Calculated properties

## amorphous In-Ga oxide (In:Ga = 1:1), Ga atom (neighbours O at 1.84, 1.85, 1.90 and 2.11 Å; H at 1.76 Å; nearest metal Ga at 2.88 Å; 1.76 Å from the defect) at interstitial H (charge -1; as H on metal; nearest metals Ga at 1.8 Å, In at 1.9 Å, In at 3.0 Å, In at 3.6 Å and In at 3.7 Å)
LAK on r2SCAN geometries results
remark: such values missed their lab check; a learned potential made the glass; usually not the lowest form at this charge; includes a lasting rearrangement of the glass
quadrupole coupling C_Q of ⁷¹Ga: -17.4 MHz
field-gradient asymmetry η: 0.72

## amorphous GaZnO_x (Ga/Zn = 5/1), Zn atom (bonded to 4 O; to 5 O without the defect; 3.86 Å from the defect) at an O vacancy holding one H (charge +1; as H on metal; the missing O was bonded to 3 Ga; nearest metals Ga at 1.7 Å, Ga at 2.7 Å, Ga at 2.8 Å, Ga at 3.1 Å and Ga at 3.4 Å)
r2SCAN results
remark: such values missed their lab check; a learned potential made the glass
quadrupole coupling C_Q of ⁶⁷Zn: 38.8 MHz
field-gradient asymmetry η: 0.80

## bare Ag(111), ordered monolayer of the phosphonic acid C7H9O3P (R-PO(OH)2 → RPO3H* + ½ H2, R = benzyl), 4.63 molecules per nm², 2 per cell
BEEF-vdW on rev-vdW-DF2 geometries results
remark: not checked against measurements
reaction energy per molecule (from the uncoated surface and the gas, negative if favourable): -0.97 eV
work function of the uncoated surface: 4.65 eV

## a shorted capacitor of wurtzite AlN (0001) between Pt(111) electrodes, 8 cation planes thick, fcc Pt strained to fit the film, abrupt single-domain model, with 2/3 N added for each outermost cation at its top interface, polarized away from the top interface
r2SCAN+rVV10 results
remark: the same calculation in HSE06 missed its lab check; an electrode reconstructed
electron barrier (interface that the polarization points away from): 3.75 eV
electron barrier (interface that the polarization points toward): 3.50 eV
hole barrier (interface that the polarization points away from): 1.17 eV
hole barrier (interface that the polarization points toward): 1.42 eV

## V_As with F added near the fully strained In0.5Ga0.5As/InP(001) interface, 0.8 Å deep in In0.5Ga0.5As, measured from interface 1
r2SCAN results
remark: one site in one model; one charge is only metastable; its depth differs with its charge; the same calculation in HSE06 missed its lab check
transition level above valence band of In0.5Ga0.5As (+2/0): -0.04 eV
transition level above valence band of In0.5Ga0.5As (+1/0): -0.36 eV

## amorphous InZnO_x (In/Zn = 1/2), O atom (bonded to 2 In and 1 Zn at 2.02 to 2.12 Å), no defects, quench #6
HSE06 on r2SCAN geometries results
remark: such values missed their lab check; a learned potential made the glass
quadrupole coupling C_Q of ¹⁷O: 4.74 MHz

## a free-standing (110) film of 4 cation layers cut from α-PbO2-type (Pbcn) TiO2, indexed on a 4.5 × 5.5 × 4.9 Å cell, with 2 H2O taken up on each face per 35 Å² cell
LDA on r2SCAN+rVV10 geometries results
remark: not checked against measurements; sensitive to the arrangement of H
magnitude of the difference between its faces' vacuum levels: 0.01 eV

## 3R-MoS2 (space group R3m), Ca on Mo's site
r2SCAN+rVV10 with HSE06 band edges results
transition level above valence band (0/-1): 0.21 eV
transition level below conduction band (0/-1): 1.22 eV
transition level above valence band (-1/-2): 0.73 eV
transition level below conduction band (-1/-2): 0.69 eV

## (100) ScF3 at the fivefold site, reaction Sc* + 3 F* + 2 N2H4(g) → Sc vacancy + ScF3(N2H4)2(g) at a top Sc atom (originally bonded to 5 F), in-plane supercell area: 1.62 nm2
r2SCAN+rVV10 results
remark: not checked against measurements; includes a rearrangement of the surface; the vacancy's form may be peculiar to r2SCAN+rVV10
overall reaction energy per atom removed: 2.67 eV

## reaction Co(iPr-dad)2* → Co(iPr-dad)* + iPr-dad* on Si-terminated CoSi2(111) precovered with 16.1 Si per nm², 1.49 nm² cell, iPr-dad: 1,4-diisopropyl-1,4-diazabutadiene
r2SCAN+rVV10//rev-vdW-DF2 results
remark: the same calculation in rev-vdW-DF2 missed its lab check on clean surfaces' barriers; the surface itself rearranges; only an estimate, as no saddle converged
activation barrier from the adsorbed reactant: 1.64 eV
energy of the transition state relative to the gas-phase reactant: -0.03 eV

## I-Si(100) surface (2×1, 1 I on each dimer atom), etch step (*Si)2(*SiI)SiI + HF(g) → (*Si)2(*SiI)SiF + HI(g) (HF replacing I), lateral cell size: 1.18 nm²
r2SCAN+rVV10 results
remark: includes the strain of a crowded layer
Si-F distance at the transition state (a bond that the reaction forms): 1.87 Å
I-H distance at the transition state (a bond that the reaction forms): 1.86 Å
F-H distance at the transition state (a bond that the reaction breaks): 1.18 Å
Si-I distance at the transition state (a bond that the reaction breaks): 2.90 Å
lower bound on the transition state's imaginary frequency: 621 cm-1

## amorphous In-Ga-Zn oxide (In:Ga:Zn = 1:4:1), O atom (neighbours Ga at 1.86 Å (which has 4 O), Ga at 1.87 Å (4 O), In at 2.10 Å (4 O); 2.46 Å from the defect) at interstitial H (charge -1; as H on metal; nearest metals Ga at 1.8 Å, In at 1.9 Å, Ga at 2.8 Å, Ga at 3.0 Å and Zn at 3.2 Å)
HSE06 ΔSCF on r2SCAN geometries results
remark: not checked against measurements; a learned potential made the glass; usually not the lowest form at this charge; without the cell's charged background, about 0.2 eV higher per unit of positive charge
core-level O 1s binding-energy shift (relative to its element's mean in the defect-free film): -0.48 eV